Within DFT (r2SCAN), triclinic V2SiO5 [P-1] is found to have an elastic shear modulus of 86 GPa and a modulus of elasticity of 219 GPa.
orthorhombic Y3TaN4 [Cmmm] was studied in DFT (r2SCAN), where its elastic shear modulus equals 151 GPa and its modulus of elasticity equals 365 GPa.
monoclinic Tb5GeTe5 [C2/m] was studied in DFT (r2SCAN), where its elastic shear modulus equals 35 GPa and its modulus of elasticity equals 86 GPa.
hexagonal ordered Mn5Sn1.5Si1.5 [P-62m] was studied in DFT (r2SCAN), where its elastic shear modulus equals 46 GPa and its modulus of elasticity equals 119 GPa.
LuAlO3 perovskite was studied in DFT (r2SCAN), where its elastic shear modulus equals 128 GPa and its modulus of elasticity equals 323 GPa.
Within DFT (r2SCAN), orthorhombic PrNiSi2 [Cmcm] is found to have an elastic shear modulus of 73 GPa and a modulus of elasticity of 183 GPa.
orthorhombic ordered Hf0.25Ti0.75N [Cmmm] was studied in DFT (r2SCAN), where its elastic shear modulus equals 190 GPa and its modulus of elasticity equals 467 GPa.
Within DFT (r2SCAN), cubic SrPt2 [Fd-3m] is found to have an elastic shear modulus of 55 GPa and a modulus of elasticity of 146 GPa.
triclinic ordered Hg0.125Zn1.875SiO5 [P1] was studied in DFT (r2SCAN), where its elastic shear modulus equals 30 GPa and its modulus of elasticity equals 81 GPa.
orthorhombic Hg2CdSe3 [Imm2] was studied in r²SCAN+rVV10, where its elastic shear modulus equals 13 GPa and its modulus of elasticity equals 36 GPa.
tetragonal Pd5Ag2Bi [I4/mmm] was studied in DFT (r2SCAN), where its elastic shear modulus equals 38 GPa and its modulus of elasticity equals 104 GPa.
Within r²SCAN+rVV10, orthorhombic Ba3PdBi2 [Pnma] is found to have an elastic shear modulus of 17 GPa and a modulus of elasticity of 42 GPa.